gaseous SiMe3(NEt2)⁺, doublet, cation of: (diethylamino)trimethylsilane; ωB97X-D3(BJ); NEt2 Hirshfeld spin population: 0.92